Simulation summary

With PBEsol, we obtain for Sn₆Te₅Se [C2/m] an arithmetic mean of the Voigt and Reuss shear moduli of 29.37 GPa, an aggregate Young's modulus Y (VRH) of 73.18 GPa, a Voigt-Reuss-Hill Poisson ratio ν_VRH of 0.246, a longitudinal sound speed in the polycrystalline material of 3.652 km s⁻¹, a polycrystalline transverse sound velocity of 2.120 km s⁻¹ and a Debye characteristic temperature from elastic data of 224.8 K.

With HSE06, we obtain for Ba₃NiRu₂Ir₃As₆ [F222] ((100)-plane biaxial strain: -1.2%) a cell volume per atom of 20.8 A^3/atom.

Calculations on IrRuRh₄Ni₂Al₈ [Imm2] with SOGGA yield a ΔE_f of -0.90 eV per atom.

Calculations on MnCu14Al [P4/mmm] with mTASK yield an electronic DOS in a window of about ±0.4 eV centered on the Fermi energy of 0.259 states/eV per atom, a spin polarization near the Fermi level of -3.59 % and a maximum atom-resolved spin moment of 4.325 μ_B.

With BEEF-vdW, we obtain for V2PdSi2 [P4/mbm] a cell volume per atom of 13.6 A^3/atom.

With rSCAN, we obtain for Na₂MgC₂O₆ [R-3] an electron effective mass of 1.22 m_0.

With HISS+SOC, we obtain for Ti₆Ge₂Ta [P-62m] an electronic DOS in a window of about ±0.2 eV centered on the Fermi energy of 0.507 states/eV per atom.

Calculations on CsGeO₆Cl [P312] (uniaxial [11-20] strain of +0.8%) with r2SCAN (remark: doubtful) yield a hole effective mass (harmonic mean over directions) of 5.613 m_0.

Calculations on C₅FeO₅ [C2/c] ((100)-plane biaxial strain: +1.2%) with HSE06+D3 yield a theoretical smallest valence-to-conduction band gap at the same k-point of 4.950 eV.

With PBEsol, we obtain for LaCoNb₂O₇Br [P4/mmm] ((001)-plane biaxial strain: -1.5%) a theoretical VBM–CBM gap of 0.00 eV.

Calculations on Zn₅HgSSe₅ [R3] with Stillinger-Weber (force field) yield an elastic modulus C44 of 26.79 GPa, a Voigt-Reuss-Hill Poisson ratio ν_VRH of 0.324, a longitudinal sound speed in the polycrystalline material of 4.416 km s⁻¹, a polycrystalline transverse sound velocity of 2.254 km s⁻¹ and a Debye characteristic temperature from elastic data of 264.2 K.

Calculations on Fe5Co2Pt2Ni [P4mm] with PBEsol yield a cell volume per atom of 11.9 A^3/atom.

With N12, we obtain for Fe₂Pt₂PdMn₂Ni [C2/m] a net magnetization of 1.83 μB/atom.

With rVV10, we obtain for TiVS₃Se [Pm] a bulk modulus B_0 of 41 GPa.

Calculations on Ta2Ni3PdAu2 [Ibam] (Ibam order with 50% unlike pairs) with HSE06 (remark: doubtful: it includes the strain energy of another functional's geometry) yield a ΔE_f of -0.18 eV per atom.

With HSE06, we obtain for InCu₅Sn₂ [Pmm2] an electronic DOS in a window of about ±0.2 eV centered on the Fermi energy of 0.224 states/eV per atom.

Calculations on Co₃Ni [Pmmn] with LDA yield a theoretical VBM–CBM gap of 0.00 eV.

Calculations on CaLaSe2 [P4/mmm] (+0.75% biaxial strain in the (001) plane) with PET-MAD-S 1.6 (machine-learned potential) yield a cell volume per atom of 27.7 A^3/atom.

Calculations on Sc₂Pt₂Al [Immm] (constrained to the Sc₂Co₂Al lattice) with PBEsol yield a Debye characteristic temperature from elastic data of 316.7 K.

Calculations on ZrTaNi₄Te₆ [Pm] with r²SCAN+rVV10 yield a cell volume per atom of 23.4 A^3/atom.

With MACE-MPA-0 (machine-learned potential), we obtain for Rb₄HfSe₄ [I-42m] ((001)-plane biaxial strain: +1.5%) an E(ε) − E(0) of 1.889 meV/atom and an average in-plane stress (σ_xx + σ_yy)/2 (tensile > 0) of 0.396 GPa.

Calculations on C₂Cl₄N₃P [Cmcm] (external pressure of 2 GPa) with GW (G0W0 from PBEsol) yield a theoretical VBM–CBM gap of 5.65 eV.

With optB88-vdW, we obtain for In2Ga4Te3S3 [Cm] (+6.75% shear strain between [010] and [001]) an E(ε) − E(0) of 3.563 meV/atom and a τ of 0.590 GPa.

With r2SCAN, we obtain for HgGeSe [Pmn2₁] (remark: doubtful: it relaxed to a cell whose proportions differ from the given one's by over 8%) a ΔE_f of -0.10 eV per atom.